Computed values

* amorphous SiO2 with 4.1 OH per nm², surface O atom (bonded to Si, and to Al of the adsorbate; 0.2 Å below the adsorbate-free surface's top heavy atom) beside reacted AlMe2(OiPr) (split into C4H10AlO (on O) and CH3 (on Si)), coverage 0.69 per nm²: r²SCAN ΔSCF on r²SCAN+rVV10 geometries (remark: its lab check passed, but had no case like this; one small patch, and a learned potential made the glass; the surface is metastable, as it has a lower form; other products may be lower) O 1s binding energy (referenced to the vacuum level of the adsorbate-free surface, calibrated to one measured line) 537.55 eV, ΔE$_{B}$(O 1s) relative to the substrate line -0.66 eV, initial-state O 1s chemical shift referenced to the substrate signal -0.65 eV, final-state contribution to the O 1s core-level shift relative to the substrate peak -0.01 eV
* bare monoclinic HfO2(001), surface O atom (bonded to 2 Hf, and to B of the adsorbate; 0.1 Å below the adsorbate-free surface's top heavy atom; one of 2 alike) beside reacted BCl3 (split into BCl2 (on Hf and O) and Cl (on Hf)), coverage 0.95 per nm²: PBEsol ΔSCF on r²SCAN+rVV10 geometries (remark: its lab check passed, but had no case like this; the surface is metastable, as it has a lower form; other products may be lower) O 1s binding energy (referenced to the vacuum level of the adsorbate-free surface, calibrated to one measured line) 536.82 eV, ΔE$_{B}$(O 1s) relative to the substrate line 0.64 eV
* non-crystalline Al$_{2}$O$_{3}$ carrying 7.2 OH per nm² of surface, O atom (bonded to S) of intact adsorbed MeSO3H, adsorbed at a surface density of 0.90 × 10¹⁴ per cm²: r²SCAN ΔSCF on r²SCAN+rVV10 geometries (remark: its lab check passed, but had no case like this; one small patch, and a learned potential made the glass; the surface is metastable, as it has a lower form; at best metastable, as a reacted form is lower) O 1s binding energy (referenced to the vacuum level of the adsorbate-free surface, calibrated to one measured line) 537.71 eV, ΔE$_{B}$(O 1s) relative to the substrate line 1.68 eV, initial-state O 1s chemical shift referenced to the substrate signal 0.95 eV, final-state contribution to the O 1s core-level shift relative to the substrate peak 0.73 eV